wurtzite-type AlN with magnesium substituted on 12.5% and germanium on 12.5% of the cation sites, fully relaxed, single Al₃₆Mg₆Ge₆N₄₈ SQS | r²SCAN (remark: not checked against measurements) | cell parameter a: 3.141 angstrom | c-axis lattice constant: 5.034 angstrom
germanium (Ge) (space group No. 227), full 60° dislocation, Burgers vector 1/2⟨110⟩, line along ⟨110⟩, glide plane (111), core structure: glide set, with a 5/7 ring and a single period, dipole array with cores 20 Å apart | HSE06 on r²SCAN geometries (remark: the same calculation in r2SCAN missed its lab check; the cell has little or no gap, so it may not be converged; depends a little on where the elastic correction puts the line; the structures' cores lie at unlike spacings) | core energy relative to the lowest-energy core structure in r2SCAN: 0.107 eV/Å
rutile platinum dioxide, at the r2SCAN equilibrium geometry | LAK + Boltzmann transport with a constant mean free path (remark: the same calculation in r2SCAN missed its lab check; it has a gap, or nearly one, in some functional, so may be no metal; the lattice has imaginary phonons at 295 K in one or more functionals) | effective carrier density derived from the magnitude of the averaged Hall coefficient at 295 K: 0.226 ×10²² cm⁻³ | carrier Hall mobility normalised to a mean free path of 1 nm at 295 K: 4.34 cm²/Vs
the first transition state in the aqueous cleavage of the Si-N bond of SiCl(OH)2-NHSiH3 (a cluster model of nitride with leftover Cl) by HF, 3 further explicit waters, etchant at 1 mol/L, associative path; at this point: Si-F forms and 2 H transfers | ωB97M-V/SMD//B3LYP-D4 | Wiberg bond index of the Si–N bond to the leaving group: 0.79 | charge of the central Si in Knizia's intrinsic atomic orbital scheme: 1.73 e | IAO partial charge of the leaving nitrogen atom: -1.20 e | Wiberg bond order (WBO) of the forming silicon–fluorine bond: 0.17
gas-phase dissociative electron attachment e⁻ + SnMe3(SMe) → SnMe2(SMe)⁻ + CH3 | r²SCAN-D4//ωB97X-D3(BJ) (remark: not checked against measurements) | thermodynamic threshold energy at 0 K: 0.63 eV
CCHCHCHCC* → CHCHCHC* + C2* on Al-terminated RuAl(100) | optB88-vdW//rev-vdW-DF2 (remark: not checked against measurements) | reaction energy E_rxn, non-interacting separate adsorbates: 0.52 eV
amorphous phase of InGaZnO₄ (3 K/ps quench), O atom (bonded to 1 Ga and 2 Zn; 2.00 Å from the defect) at interstitial H (charge +1; as a hydroxyl; nearest metals Zn at 2.4 Å, In at 2.6 Å, In at 2.7 Å, Zn at 2.9 Å and Zn at 3.0 Å) | r²SCAN (remark: not checked against measurements; a learned potential made the glass; without the cell's charged background, about 0.2 eV higher per unit of positive charge; with the core hole its sign may differ) | initial-state ΔBE(O 1s) vs. the O mean in the defect-free film: 0.40 eV | defect-induced initial-state shift in the O 1s binding energy of the same atom: 0.27 eV
Si-rich a-SiN:H with 13 at.% H (Si₅₂N₅₆H₁₆ model), reaction Si-Si + H2O → Si-OH + H-Si of one molecule with one Si-Si bond, one 2.26 Å bond screened for low saddle-point energy, nearest neighbours 3 N plus 1 Si for the attacked Si and 3 N plus 1 Si for the leaving Si, whose remaining bonds lie 96°, 109° and 122° from this one | r²SCAN+rVV10 (remark: the glass is a bond-switching model; the highest of 2 saddles) | zero-point correction to E_TS, with the free gas and the empty glass as reference: -0.04 eV
the reaction CCO* → CO* + C* on Mo(111) | rev-vdW-DF2 | C···C distance in the TS, breaking bond: 2.15 angstrom | modulus of the imaginary harmonic frequency of the transition structure on a rigid slab: 78 1/cm | net Bader charge of the adsorbate at the transition state: -1.96 e | zero-point energy contribution to the forward activation barrier: -0.05 eV
O interstitial in amorphous In-Zn-O (In:Zn = 5:1), at a site where it rests at charge 0 as a peroxide ion, with O bonded to Zn at 1.98 Å, Zn at 2.05 Å, In at 2.22 Å, and O bonded to Zn at 2.01 Å, In at 2.42 Å, In at 2.44 Å, Fermi level at the conduction band minimum, against ½O2 | HSE (remark: a learned potential made the glass; not checked against measurements, and a related check on crystals missed; a single hole may be bound too weakly; one site in one model) | defect formation energy, q = -1: 0.77 eV
free-standing wurtzite (P6_3mc) ZnO(112̄0) slab with 10 cation layers, pristine surfaces, ε_biaxial = +2% | one-shot HSE06 on r²SCAN+rVV10 orbitals and geometries (remark: not checked against measurements) | surface energy γ (mean of both faces, relative to the equally strained crystal): 0.96 J/m^2 | energy relative to the bulk wurtzite (P63mc) phase without strain: 189.1 meV per cation | energy of the equally strained crystal that it was cut from relative to the bulk wurtzite (P63mc) phase without strain: 6.8 meV per cation
silica (SiO₂), O primary knock-on atom (PKA), α-quartz structure, PKA coordinated by 2 Si, 180-atom supercell, T = 0 K, recoil directed away from a bonded neighbor ~3° off that bond axis, 43° from the direction to a bonded atom and 109° from the c axis, impact parameter 1.1 Å to the Si atom 1.2 Å ahead, single trajectory at a PKA energy of 18.8 eV | r²SCAN (remark: not checked against measurements) | max. PE over trajectory frames (perfect lattice taken as zero): 15.42 eV
amorphous Al₂O₃ with 7.2 OH/nm², full inhibitor layer of (dimethylamino)dimethyl(3,3,3-trifluoropropyl)silane (bound by SiMe2(C2H4CF3)(NMe2) + H* → SiC5H10F3* + C2H7N), surface cell area 1.11 nm², 1.8 molecules nm⁻² | rev-vdW-DF2//r²SCAN+rVV10 (remark: r2SCAN+rVV10 missed its lab check on layers' densities and losses; one patch of a glass that a learned potential made; the slab has a lower form) | mean per-molecule reaction energy (ΔE): -1.18 eV | ΔE_rxn for re-adsorbing the most weakly bound molecule: -1.20 eV
formation of [TeO₂(HO₂)(OH)₃]²⁻(aq) and H⁺(aq) from [TeO(HO₂)(OH)₄]⁻(aq), ligand, in any protonation state: peroxide | ωB97M-V/SMD//B3LYP-D4 with no outer waters and a literature proton hydration energy (remark: this method missed its lab check; the method's mean absolute error on like measurements is 4.1 log units) | pK_a at 25 °C: 11.1 | standard Gibbs free energy of reaction at 25 °C: 63.1 kJ mol⁻¹
amorphous oxide with a metal composition of In:Ga:Zn = 5:1:3, In atom (neighbours O at 2.07, 2.16, 2.19, 2.27 and 2.32 Å; nearest metal Zn at 2.94 Å; 1.99 Å from the defect) at an O vacancy (charge +1; the missing O was bonded to 4 In; nearest metals In at 2.0 Å, In at 2.0 Å, In at 2.3 Å, In at 3.6 Å and In at 3.7 Å) | r²SCAN (remark: a learned potential made the glass; it may ionize in a larger cell; this form is never the stable one in HSE06) | s-orbital spin population in the atom's PAW sphere: 0.040 electrons | p component of the local spin magnetization in the PAW sphere: 0.030 electrons | n_d↑ − n_d↓ in the atom's PAW sphere: 0.006 electrons
gas-phase reaction MoO2Br2 + Si(NH2)(OSiH3)3 → MoO(NHSi(OSiH3)3)(OH)Br2, second reactant: a molecular model of an amino group on oxide; surface modeled: silicon oxynitride | transition-state theory with Eckart tunneling on PW6B95-D3(BJ)//ωB97X-D3(BJ) (remark: not checked against measurements; another of the model's groups binds in the highest saddle, which may lie too low) | log10 rate constant (cm3 molecule-1 s-1, 100 °C, high-P limit): -27.9 | log10 rate constant (cm3 molecule-1 s-1, 200 °C, high-P limit): -25.9 | log10 rate constant (cm3 molecule-1 s-1, 300 °C, high-P limit): -24.5 | log10 rate constant (cm3 molecule-1 s-1, 400 °C, high-P limit): -23.5
amorphous HfO₂ with 6.7 OH groups/nm², F atom (bonded to B; accepting an H bond from O; one of 2 alike) of intact adsorbed BF3, coverage 0.84 × 10¹⁴ cm⁻² | PBEsol ΔSCF on r²SCAN+rVV10 geometries (remark: its lab check passed, but had no case like this; one small patch, and a learned potential made the glass; a bond of the surface opens) | F 1s binding energy (referenced to the vacuum level of the adsorbate-free surface, calibrated to one measured line): 690.81 eV
gas-phase reaction [SrMe2]2 → 2 SrMe2 | r²SCAN-D4//PBE0-D3(BJ) (remark: not checked against measurements) | dissociation enthalpy (T = 298 K): 224.1 kJ mol⁻¹
short-circuited Ru(0001)/Hf₀.₅Zr₀.₅O₂(111)/Ru(0001) capacitor with a polar Pca2_1 film, 6 cation planes thick, ordered alloy, hcp Ru strained to fit the film, abrupt single-domain model, polarization counted from cubic fluorite, with 1/4 O removed for each outermost cation at its top interface, at the top electrode | LDA on r²SCAN+rVV10 geometries (remark: the same calculation in r2SCAN+rVV10 missed its lab check; includes any change in the interface's bonding) | change in electron barrier height on polarisation reversal (pointing away from the electrode minus towards it): -0.18 eV
low-k organosilicate glass (SiCOH) with a 2:3 CH3:Si ratio (Si₂₇C₁₈O₄₅H₅₄ supercell), reaction Si-CH3 + CH3OH → Si-OCH3 + CH4 of one molecule with one Si-CH3 bond, minimum encountered when sampling such bonds | r²SCAN+rVV10 (remark: this method missed its lab check on reaction energies; the glass is a bond-switching model) | net reaction energy (zero at infinitely separated molecule and glass, byproduct evolved as free gas, exothermic negative): -1.42 eV
interstitial H near the interface of amorphous HfO2 on amorphous InGaZn4O7, 2.7 Å into the amorphous HfO2 from interface 1, bonded to 1 O at charge +1, bonded to 1 Ga + 1 Zn at charge -1 | TASK (remark: one site in one model; one charge is only metastable; the same calculation in HSE06 missed its lab check) | thermodynamic transition level ε(+1/0) relative to the valence band maximum of amorphous InGaZn₄O₇: 5.06 eV
Pt₉Sc₅Si₇ (space group No. 174), at the r2SCAN equilibrium geometry | HSE | average Fermi velocity: 3.35 ×10⁵ m/s
gas-phase ligand exchange Cu(acac)2 + SiH3N(CH3)2 → Cu(N(CH3)2)(acac) + SiH3OC(CH3)(CHC(CH3)(O)), acac: acetylacetonate | transition-state theory with Eckart tunneling on PBE0-D3(BJ)//ωB97X-D3(BJ) (remark: not checked against measurements) | log10 rate constant (cm3 molecule-1 s-1, 100 °C, high-P limit): -26.6 | log10 rate constant (cm3 molecule-1 s-1, 200 °C, high-P limit): -24.3 | log10 rate constant (cm3 molecule-1 s-1, 300 °C, high-P limit): -22.8 | log10 rate constant (cm3 molecule-1 s-1, 400 °C, high-P limit): -21.7
oxygen vacancy in amorphous indium–zinc oxide (In:Zn atomic ratio 2:1) | HSE (remark: a learned potential made the glass; not checked against measurements) | inter-sample standard deviation of the long-range activation barrier for migration from the deepest site, charge state +2: 0.19 eV